Q: What does PBEsol give for ZrNb₅N₆ (R32, no. 155) (at p = 3 GPa)?
A: The N(E) within ~0.4 eV of E_F is 0.278 states/eV per atom.

Q: What does PBE give for HfTi2Ta3N6 (Pmm2)?
A: The N(E) within ~0.4 eV of E_F is 0.419 states/eV per atom.

Task: estimate the PBE result for LaYCuO₄ (Aem2, no. 39) ((010) plane strained biaxially by -1.2%).
Answer: N(E) within ~0.4 eV of E_F 0.167 states/eV per atom, strain energy per atom 2.922 meV per atom and average in-plane stress (σ_xx + σ_yy)/2 (tensile > 0) -2.723 GPa

Task: estimate the LDA result for RhCu3Al8 (C2) (-2.4% biaxial strain in the (001) plane).
Answer: N(E) within ~0.4 eV of E_F 0.339 states/eV per atom, strain energy per atom 6.877 meV per atom and average in-plane stress (σ_xx + σ_yy)/2 (tensile > 0) -3.427 GPa

Q: What does PBE give for Mn₂AuZn (P4/mmm, no. 123) (uniaxial strain ε = -2.25% along [001])?
A: The N(E) within ~0.4 eV of E_F is 0.684 states/eV per atom, the maximum atom-resolved spin moment is 3.596 Bohr magnetons, the strain energy per atom is 1.427 meV per atom and the uniaxial stress (tension positive) is -1.246 GPa.

Q: What does RPBE give for Ti₈C₅ (R3̄m, no. 166) (uniaxial strain ε = +1.5% along [0001])?
A: The N(E) within ~0.4 eV of E_F is 0.513 states/eV per atom.

Q: What does PBEsol give for Ni₈SiGe₇ (Pm, no. 6) ((001) plane strained biaxially by +1.6%) (remark: doubtful: the average over energy may be far from the value at the Fermi level itself, and can even change the other way)?
A: The N(E) within ~0.4 eV of E_F is 0.295 states/eV per atom.

Task: estimate the PBE+D3(BJ) result for Ta₂WMoS₈ (Pmm2, no. 25) (-3% biaxial strain parallel to (010), zero out-of-plane strain).
Answer: N(E) within ~0.4 eV of E_F 0.432 states/eV per atom

Task: estimate the rev-vdW-DF2 result for PbSi₃C₃Sn (P3m1, no. 156).
Answer: N(E) within ~0.4 eV of E_F 0.202 states/eV per atom

Task: estimate the rev-vdW-DF2 result for W₃MoTe₈ (Pm, no. 6) ([001], [100] shear strain component = +2.25%).
Answer: N(E) within ~0.4 eV of E_F 0.314 states/eV per atom

Q: What does PBE+D3(BJ) give for MoReSn2S8 (P3m1) (-1.2% uniaxial strain along [11-20])?
A: The N(E) within ~0.4 eV of E_F is 0.227 states/eV per atom, the strain energy per atom is 1.067 meV per atom and the uniaxial stress (tension positive) is -1.492 GPa.

Q: What does PBEsol give for Zr₃W₂Si₃ (P6₃/mcm, no. 193) ([112̄0], [11̄00] shear strain component = +5.4%)?
A: The N(E) within ~0.4 eV of E_F is 0.523 states/eV per atom, the strain energy per atom is 12.37 meV per atom and the shear stress is 4.667 GPa.

Task: estimate the revTPSS result for Ir₅Sn₇ (I4mm, no. 107) (remark: doubtful).
Answer: N(E) within ~0.4 eV of E_F 0.360 states/eV per atom

Task: estimate the r2SCAN result for TaNb₂N₃ (Pmn2₁, no. 31).
Answer: N(E) within ~0.4 eV of E_F 0.079 states/eV per atom

Q: What does PBE give for RuCuAl2 (P4mm)?
A: The N(E) within ~0.4 eV of E_F is 0.334 states/eV per atom.

Task: estimate the revPBE result for Zn3O4 (Fd-3m).
Answer: N(E) within ~0.4 eV of E_F 0.824 states/eV per atom